Calculated properties

crystal  space group  theory  result
CoMnB$_{2}$  Pmn2$_{1}$  PBEsol  PBEsol orientation-averaged coefficient of linear thermal expansion α at 300 K in the full quasiharmonic approximation 6.7 ppm/°C; degree of cancellation of the positive part of the thermal expansion by negative-γ phonon modes at 300 K with the PBEsol functional 0.00 %
chernovite (YAsO$_{4}$)  -  PBEsol  PBEsol orientation-averaged coefficient of linear thermal expansion α at 300 K in the full quasiharmonic approximation 3.9 ppm/°C; degree of cancellation of the positive part of the thermal expansion by negative-γ phonon modes at 300 K with the PBEsol functional 21 %
NbBO$_{4}$  I4$_{1}$/amd  PBEsol  PBEsol orientation-averaged coefficient of linear thermal expansion α at 300 K in the full quasiharmonic approximation 3.4 ppm/°C; degree of cancellation of the positive part of the thermal expansion by negative-γ phonon modes at 300 K with the PBEsol functional 4 %; lowest linear CTE in any direction at 300 K (PBEsol) 3.0 ppm/°C; highest principal thermal expansivity at 300 K calculated with the PBEsol functional 3.5 ppm/°C
Fe$_{3}$Be$_{4}$Zn$_{5}$Si$_{6}$O$_{24}$  P1  PBEsol  PBEsol orientation-averaged coefficient of linear thermal expansion α at 300 K in the full quasiharmonic approximation 1.7 ppm/°C; degree of cancellation of the positive part of the thermal expansion by negative-γ phonon modes at 300 K with the PBEsol functional 48 %
CoReTb  Imma  PBEsol  PBEsol orientation-averaged coefficient of linear thermal expansion α at 300 K in the full quasiharmonic approximation 7.1 ppm/°C; degree of cancellation of the positive part of the thermal expansion by negative-γ phonon modes at 300 K with the PBEsol functional 0.00 %
Ti2NiB2  Cmmm  PBEsol  PBEsol orientation-averaged coefficient of linear thermal expansion α at 300 K in the full quasiharmonic approximation 7.1 ppm/°C; degree of cancellation of the positive part of the thermal expansion by negative-γ phonon modes at 300 K with the PBEsol functional 0.00 %